First-principles data

At the PBE level, KNi₂S₂ (I4/mmm, no. 139) shows a net moment of 0.00 μB per atom.

According to r2SCAN, Cu₂PS₃ (C2/m, no. 12) has a net moment of 0.00 μB per atom.

According to PBE, PaRu (Pm-3m) has a net moment of 0.00 μB per atom.

At the r²SCAN+rVV10 level, Cs₂Sn₂O₃ (I4̄m2, no. 119) shows a net moment of 0.00 μB per atom.

According to r²SCAN+rVV10, CsRh₂Sb₂ (I4/mmm, no. 139) has a net moment of 0.00 μB per atom.

According to PBEsol, CoRuP (Pnma, no. 62) has a net moment of 0.00 μB per atom.

At the r2SCAN level, Th₄Rh₄PbSn (P4/m, no. 83) shows a net moment of 0.00 μB per atom.

According to r2SCAN, RhAuZn₂ (Pmmm, no. 47) has a net moment of 0.00 μB per atom.

According to r2SCAN, Ca₂SiS₄ (calcium thiosilicate) (Pnma, no. 62) has a net moment of 0.00 μB per atom.

According to PBE, ScNbN₂ (P6₃/mmc, no. 194) has a net moment of 0.00 μB per atom.

At the r2SCAN level, LiAlSiO₄ (Imma, no. 74) shows a net moment of 0.00 μB per atom.

At the r2SCAN level, K₂ZnGeO₄ (I4̄, no. 82) shows a net moment of 0.00 μB per atom.